Simulation summary

compound, symmetry, case, theory, remark, result
InP (F-43m) with Ti on 3.12% of the In sites (6.1×10²⁰ cm⁻³), -, "periodic array of neutral dopants, at the undoped r2SCAN+rVV10 lattice, site symmetry -42m, no spin-orbit coupling", r²SCAN, "not checked against measurements; another form is close in energy, and other methods may prefer it", mean energy of the second-lowest majority-spin Ti d level in the conduction band (above the valence band edge) 1.97 eV; bottom of the second-lowest majority-spin Ti d level in the conduction band (above the valence band edge) 1.61 eV; top of the second-lowest majority-spin Ti d level in the conduction band (above the valence band edge) 2.74 eV; filling of the second-lowest majority-spin Ti d level in the conduction band 0.0 %; share on Ti of the second-lowest majority-spin Ti d level in the conduction band 51 %
amorphous oxide with a metal composition of In:Ga:Zn = 3:2:1, -, "O atom (bonded to 2 In and 1 Ga; 3.18 Å from the defect) at an O vacancy holding one H (charge +1; as H on metal; the missing O was bonded to 4 In; nearest metals In at 2.0 Å, In at 2.2 Å, In at 2.2 Å, In at 2.3 Å and Ga at 3.3 Å)", r²SCAN, "not checked against measurements; a learned potential made the glass; without the cell's charged background, about 0.2 eV higher per unit of positive charge; with the core hole its sign may differ", initial-state O 1s binding-energy shift (relative to its element's mean in the defect-free film) -0.38 eV; initial-state O 1s binding-energy shift (relative to the same atom without the defect) 0.16 eV
amorphous oxide of Ga and Zn in the atomic ratio 2:1, -, "O atom (bonded to 3 Ga; 1.66 Å from the defect) at an O vacancy with one H 3.4 Å away (charge +1; as H on metal; the missing O was bonded to 2 Ga and 1 Zn; the metals nearest to the vacant site are Ga at 1.7 Å, Ga at 2.0 Å, Zn at 2.1 Å, Ga at 3.3 Å and Zn at 3.4 Å)", HSE06 on r2SCAN geometries, such values missed their lab check; a learned potential made the glass, quadrupole coupling C_Q of ¹⁷O 7.25 MHz
Si(100)(2×1) with two Cl atoms per dimer (one on each Si), -, "etch step (*Si)2(*SiCl)Si• + PF5(g) → (*Si)2(*SiCl)SiF + PF4(g) (the dangling bond taking F from PF5), in-plane cell area of 1.18 nm²", r2SCAN+rVV10, -, Si-F distance at the transition state (a bond that the reaction forms) 2.00 Å; F-P distance at the transition state (a bond that the reaction breaks) 1.81 Å; lower bound on the transition state's imaginary frequency 506 cm-1
(100)-oriented Si0.5Ge0.5 with a 2×1 surface whose dimer atoms each carry one F, -, "etch step F2(g) → F (on a further Ge and a further Si) + F (on the site's neighbour Si), with the surface's Ge-Si parted (the first reaction of F2 near the Ge-Si back bond of (*Ge)(*Si)(*SiF)GeF), at a site with one Ge that starts bonded to F at 1.75, Si at 2.40, Si at 2.47 and Ge at 2.44 Å, 1.22 nm² cell", rev-vdW-DF2//r2SCAN+rVV10, r2SCAN+rVV10 missed its lab check on barriers; another bond may react more easily; one random arrangement of the alloy; the saddle may be that of another motion, activation barrier (from the adsorbed state) 0.05 eV; transition-state energy (relative to the separated reactants) -0.11 eV; reverse barrier 6.28 eV; overall barrier (largest rise from any state to a later one) 0.05 eV
reaction Ru(Me-amd)2(CO)2* → Ru(Me-amd)(CO)2* + Me-amd* on Ru(10-15) precovered with 11.8 H per nm², -, "1.69 nm² cell, Me-amd: N,N'-dimethylacetamidinate", optB88-vdW//rev-vdW-DF2, "the same calculation in rev-vdW-DF2 missed its lab check on clean surfaces' barriers; an adsorbed state may be short-lived; the barrier may be far too high, as the path may not begin at the reactant's lowest pose; the saddle has no imaginary mode on a rigid slab", activation barrier from the adsorbed reactant 0.49 eV
Pd cluster with 5 atoms on Al(111), -, unreacted with the surface, r2SCAN+rVV10, "this method missed its lab check; a larger cell may hold a lower, longer shape; rests on an intact structure that is metastable against reacting with the surface", energy of the heaped or upright form less the flat-lying form 1.41 eV
the reaction H2* → 2 H* on Ru/Si-terminated CsCl-type RuSi(110) precovered with 6.2 P per nm², -, 0.97 nm² cell, r2SCAN+rVV10//rev-vdW-DF2, not checked against measurements, reaction energy (each species adsorbed separately) -0.12 eV
Al2SbAs, P-4m2, "Ir incorporated on the Al sublattice (IrAl), ordered phase of the alloy, optimal growth conditions for incorporation, chemical potentials of -1.59 eV (Ir) and -0.48 eV (Al) relative to their elemental references", r2SCAN+rVV10 with HSE06 band edges, not checked against measurements, formation energy with Fermi level at valence band top (charge +2) 2.93 eV; formation energy with Fermi level at valence band top (charge +1) 3.01 eV; formation energy with Fermi level at valence band top (charge 0) 3.47 eV; formation energy with Fermi level at valence band top (charge -1) 4.69 eV; formation energy with Fermi level at valence band top (charge -2) 6.44 eV; formation energy with Fermi level in mid gap 3.47 eV
W, Im-3m, "Zn randomly substituted for W, c = 6.0/100 per lattice site, no phonons, direction-averaged", r2SCAN + Kubo-Greenwood on PBEsol geometries, "spin-orbit coupling, which is left out, would probably raise it", residual resistivity 49.5 μΩ cm; residual resistivity per defect concentration 8.2 μΩ cm per % of sites
reactant complex of the gas-phase protolysis Hf(N(CH3)2)4 + (CH3)3CNH2 → Hf((CH3)3CNH)(N(CH3)2)3 + HN(CH3)2, -, 2S+1 = 1, ωB97X-D3(BJ), -, H-N distance (bond that the reaction forms) 2.69 Å; H-N Mayer bond order (bond that the reaction forms) 0.00
zinc blende GaAs, F-43m, "S incorporated on the As sublattice next to interstitial H (S(As)–H(i)), net spin moment: 0 μB for charge +2, 1 μB for charge +1, metastable defect configuration for charge +2", HISS, "one charge is never the lowest (negative U); the pair isn't bound at some charges; other motions may carry the capture; such barriers missed their lab check, and real ones can be far lower", Marcus capture barrier (electron capture at charge +2) 0.01 eV
Rh(cyclo-CH2CHCHCHCHCH)* → Rh* + cyclo-CH2CHCHCHCHCH* on Rh(100), -, -, harmonic transition-state theory on RPBE//rev-vdW-DF2, a bond is so stretched that an adsorbate may be little more than its pieces, log10 of the forward rate constant in s⁻¹ (200 °C) 9.8; log10 of the forward rate constant in s⁻¹ (300 °C) 10.3; log10 of the forward rate constant in s⁻¹ (400 °C) 10.7
amorphous oxide with a metal composition of In:Ga:Zn = 2:1:3, -, "In atom (with a share of the trapped electrons; neighbours O at 2.10, 2.10 and 2.14 Å; nearest metal Zn at 2.59 Å; 3.96 Å from the defect) at interstitial H (charge -1; as a hydroxyl; nearest metals Zn at 2.6 Å, Zn at 2.6 Å, In at 2.6 Å, In at 2.8 Å and In at 2.8 Å)", LAK on r2SCAN geometries, "such values missed their lab check, which had only other elements; a learned potential made the glass; it may ionize in a larger cell; metals trap two of the electrons, and in HSE06 such forms are almost never as stable as charge +1; includes a lasting rearrangement of the glass", quadrupole coupling C_Q of ¹¹⁵In -289 MHz; field-gradient asymmetry η 0.76
cleavage of the Ge–Ge bond in Ge(GeH3)(OH)2-GeH3 (Ge cluster model) by F⁻ in aqueous solution, -, "extra explicit waters: 4, etchant: 1 M, mechanism: associative", LC-ωPBE-D3(BJ)/SMD//B3LYP-D4, this method missed its lab check; the change with temperature is unreliable; ωB97M-V's barriers for Ge and SiGe are far above those from measured etch rates, "log10 of the Eyring rate per bond in s⁻¹ (80 °C, 1 mol/L of etchant) -7.4"
MgZnO2 in space group Pmc2₁ doped to 1.3×10²¹ cm⁻³ with Ta on the Zn sublattice (6.25% of sites), -, "ordered alloy, neutral dopant supercell, cell not relaxed after doping (undoped r2SCAN lattice), m site, no spin-orbit", LAK on r2SCAN geometries, "not checked against measurements; another form is close in energy, and other methods may prefer it; its carriers are neither clearly free nor bound; the conduction band edge is ill-defined", shift on doping of the lowest level into which the conduction band edge splits -0.677 eV; spectral weight of the lowest level into which the conduction band edge splits 53 %; shift on doping of the second-lowest level into which the conduction band edge splits 0.725 eV; spectral weight of the second-lowest level into which the conduction band edge splits 41 %
pristine Ni(111), -, "ordered monolayer of the thiol C11H24OS (R-SH → RS* + ½ H2, R = 11-hydroxyundecyl), 1-molecule cell, 3.85 molecules/nm²", r2SCAN+rVV10 on rev-vdW-DF2 geometries, not checked against measurements, "reaction energy per molecule (from the uncoated surface and the gas, negative if favourable) -2.82 eV; work function of the uncoated surface 5.00 eV"
beta-Si3N4, -, "Si vacancy next to interstitial H (V(Si)–H(i)), net spin moment: 0 μB for charge +1, 1 μB for charge 0, metastable defect configuration for charge 0", DD-r2SCAN, the same atoms are lower as another defect; such values missed their lab check, emission width at 0 K (electron capture at charge +1) 0.64 eV
2H-AlN, -, "S incorporated on the N sublattice next to an Al vacancy (SN–VAl), charge -1, spin 1/2, about C1 symmetry, nucleus: Al with 3 N at 1.86 to 1.88 Å and 1 S at 2.23 Å, 5.16 Å from the atom with the most spin", PBEsol on HSE06 geometries, "rough, as it's sensitive to the k-mesh; the isotropic part lacks core polarization", isotropic ²⁷Al hyperfine coupling a 3.56 MHz; axial ²⁷Al hyperfine coupling b (A∥ = a + 2b) 1.93 MHz
amorphous ZrSiO4, -, "reaction Si-O + NH3 → Si-NH2 + H-O of one molecule with one Si-O bond, at one 1.64 Å bond picked as typical, with the attacked Si bonded to 4 O, and the leaving O to 1 Si and 2 Zr at angles of 113° and 132° to the bond", PBE0-D3(BJ) on r2SCAN+rVV10 geometries, a learned potential made the glass, "calculated gap of the cell at Γ (before the molecule comes) 6.17 eV; calculated gap of the cell at Γ (with the molecule beside it, before it reacts) 6.18 eV; calculated gap of the cell at Γ (at the transition state) 5.33 eV; calculated gap of the cell at Γ (in the product) 6.00 eV"
clean (110)-oriented AlAs surface, -, "reaction H2S(g) → SH* + H* (dissociative adsorption; SH goes to the Al atom and H to the As atom) at two bonded surface atoms (bare Al and bare As), simulation cell of area 1.36 nm²", HSE06-D3(BJ)//r2SCAN+rVV10, r2SCAN+rVV10 missed its lab check on barriers, activation barrier (from the adsorbed state) 0.96 eV; transition-state energy (relative to the separated reactants) -0.23 eV; reverse barrier 1.15 eV
amorphous oxide of In and Ga in the atomic ratio 1:5, -, "Ga atom (bonded to 5 O; 3.27 Å from the defect) at interstitial H (charge -1; as H on metal; nearest metals Ga at 1.6 Å, In at 2.3 Å, Ga at 3.0 Å, In at 3.1 Å and Ga at 3.2 Å)", HSE06 on r2SCAN geometries, "such values missed their lab check; a learned potential made the glass; usually not the lowest form at this charge; the sign means little, as η is near 1", quadrupole coupling C_Q of ⁷¹Ga 10.7 MHz
Ge_Ti defect 4.5 Å below the Ti(0001) surface, -, -, RPBE on rescaled rev-vdW-DF2 geometries, "the same calculation in rev-vdW-DF2 missed its lab check on pure metals; magnetic, but relaxed without spin", "substitution energy (Ge taken from solid Ge, Ti returned to solid Ti) -1.39 eV"
amorphous oxide with a metal composition of In:Ga:Zn = 1:2:1, -, "O atom (neighbours Ga at 1.83 Å (which has 4 O), Ga at 1.86 Å (4 O), Zn at 2.02 Å (4 O)), no defects, quench #6, broadening = 1 eV, energy calibrated to expt. ZnO peak", r2SCAN with half a core hole, such values missed their lab check; a learned potential made the glass, onset of the O K-edge absorption (where the cross-section reaches 0.25 Mb) 532.63 eV; centroid of the O K-edge absorption (over 528 to 548 eV) 539.22 eV; peak energy of the O K-edge absorption (1st of 3 peaks) 534.8 eV; peak energy of the O K-edge absorption (2nd of 3 peaks) 537.6 eV; peak energy of the O K-edge absorption (3rd of 3 peaks) 543.8 eV
"GaN(10-10) passivated by one NH2 on each outermost Ga and one H on each outermost N, with 8.1 HF per nm² adsorbed", -, cell area 0.99 nm², RPBE//r2SCAN+rVV10, -, shift of the vacuum level from the unmodified surface (against the potential deep in the slab) -0.88 eV
(001) facet of SnF4, -, "reaction Sn(CF3COO)3* + F* + CF3COOH(g) → Sn(CF3COO)4* + HF(g) at a top Sn atom (originally bonded to 6 F), cell area 1.65 nm²", rev-vdW-DF2//r2SCAN+rVV10, not checked against measurements; a state may be metastable, reaction energy of the ligand's uptake 0.52 eV
CH2CH2I adsorbed on Ir(111) precovered with 2.5 Me-amd per nm², -, "1.61 nm² cell, Me-amd: N,N'-dimethylacetamidinate", rev-vdW-DF2, this method missed its lab check on clean surfaces, "formation energy (against CH4(g), HI(g) and H2(g)) 0.83 eV"
amorphous oxide of In and Ga in the atomic ratio 3:1, -, "O atom (bonded to 3 In; 3.77 Å from the defect) at an O vacancy holding one H (charge +1; as H on metal; the missing O was bonded to 3 In and 1 Ga; nearest metals In at 2.1 Å, In at 2.1 Å, Ga at 2.4 Å, In at 2.6 Å and In at 3.6 Å)", r²SCAN, "not checked against measurements; a learned potential made the glass; without the cell's charged background, about 0.2 eV higher per unit of positive charge; with the core hole its sign may differ", initial-state O 1s binding-energy shift (relative to its element's mean in the defect-free film) -0.14 eV; initial-state O 1s binding-energy shift (relative to the same atom without the defect) -0.03 eV
α-cristobalite SiO2 (101) with silanol number αOH = 4.9 nm⁻² (single silanols), -, "Al atom (in C2H6Al; bonded to H and C, and to 2 O of the surface) of the adsorbed product of the step O-AlEt2* → O-AlHEt* + CH2=CH2 (earlier: AlEt3 monomer binds at O-H and loses Et as C2H6), adsorbate coverage of 0.61 per nm²", r2SCAN on r2SCAN+rVV10 geometries, the product may have lower forms, "Bader charge of Al (ground state) 2.35 e; Bader charge of Al (with the core hole, counting its charge) 2.52 e; adsorbate's gain of Bader electrons with the core hole (which overstates the charge transfer) 0.26"
threefold-coordinated N with a dangling bond (bonded to three Ga) near Si3N4/Al0.25Ga0.75N interfaces on polar Al0.25Ga0.75N faces, -, "0.9 Å into the Al0.25Ga0.75N from interface 2, the N face, (000-1), of Al0.25Ga0.75N against Si3N4, total charge 0, reaction: N• + H2 → N-H + H", RPBE, one path at one site in one model; not checked against measurements, reaction energy from separated reactants to separated products 0.31 eV
amorphous oxide with a metal composition of In:Ga:Zn = 2:3:1, -, "Zn atom (bonded to 4 O; 3.00 Å from the defect) at an O vacancy holding one H (charge -1; as H on metal; the missing O was bonded to 1 In and 2 Ga; nearest metals Ga at 1.7 Å, In at 1.8 Å, Ga at 2.1 Å, Ga at 3.0 Å and Ga at 3.5 Å)", LAK on r2SCAN geometries, "such values missed their lab check; a learned potential made the glass; the structure isn't a minimum in HSE06; metals trap two of the electrons, and in HSE06 such forms are almost never as stable as charge +1; includes a lasting rearrangement of the glass", quadrupole coupling C_Q of ⁶⁷Zn 23.8 MHz
bare Ag(111), -, "N atom (in H3N2; bonded to H and N, and to 2 Ag of the surface) of the adsorbed product of the step N2H4 → NHNH2* + H* (N2H4 dissociates at a bond to H), coverage 0.87 per nm²", PBEsol ΔSCF on r2SCAN+rVV10 geometries, the product may have lower forms, "core-level N 1s binding energy (from the Fermi level, calibrated to one measured line) 398.10 eV"